DFT results

At the HSE level, Be on Ga's site next to In on Ga's site in beta-Ga2O3 (space group C2/m) (charge +1, spin 1, on the Ga site with 4 O at a mean 1.84 Å and the Ga site with 6 O at a mean 2.00 Å, about C1 symmetry, nucleus: In with 6 O at 2.06 to 2.26 Å, part of the defect, 2.26 Å from the atom with the most spin) (remark: the isotropic part lacks core polarization) shows an A(¹¹⁵In) principal value (smallest in magnitude) of -37.8 MHz, an indium-115 hyperfine tensor eigenvalue with the second-largest absolute value of -38.2 MHz and a ¹¹⁵In HFC tensor principal value of greatest magnitude of -40.3 MHz. According to HSE, Sn on In's site next to interstitial O in bixbyite In2O3 (space group Ia-3) (charge 0, spin 1/2, on the In site with 6 O at a mean 2.19 Å, about C1 symmetry, nucleus: In with 6 O at 2.12 to 2.28 Å, 2.53 Å from the atom with the most spin) (remark: this charge is never the stable one; the isotropic part lacks core polarization) has an A(¹¹⁵In) principal value (smallest in magnitude) of -97.9 MHz, an indium-115 hyperfine tensor eigenvalue with the second-largest absolute value of -108 MHz and a ¹¹⁵In HFC tensor principal value of greatest magnitude of -108 MHz. At the HSE level, a pair made of a substitutional In atom and a substitutional C atom in Si-I (charge 0, spin 1/2, about Cs symmetry, nucleus: In with 1 C at 2.31 Å and 3 Si at 2.56 to 2.61 Å, part of the defect, 2.61 Å from the atom with the most spin) (remark: the cell is far too small for this state; the isotropic part lacks core polarization) shows an A(¹¹⁵In) principal value (smallest in magnitude) of -11.1 MHz, an indium-115 hyperfine tensor eigenvalue with the second-largest absolute value of -139 MHz and a ¹¹⁵In HFC tensor principal value of greatest magnitude of -142 MHz.